We ran transition-state theory on r2SCAN+rVV10 on the reaction [C2H3O2]* + Hf(NEtMe)4 → NEtMe* + [C2H3O2]Hf(NEtMe)3* (Hf(NEtMe)4 = tetrakis(ethylmethylamido)hafnium) at a full inhibitor layer of acetic acid (bound by AcOH → C2H3O2* + ½ H2; 7.6 per nm²) on bare (0001) face of ruthenium (lateral cell area 1.57 nm², under 10 Pa of gas) (remark: not checked against measurements; a surface atom is drawn up, over an unknown barrier; from a constrained structure, not a true saddle; with estimated vibrations) and found that its lg(A/s⁻¹) for the forward reaction of the adsorbed reactant, T = 250 °C is 9.7 and its base-10 logarithm of the unimolecular rate constant from the adsorbed state in s⁻¹ at 250 °C is -50.6.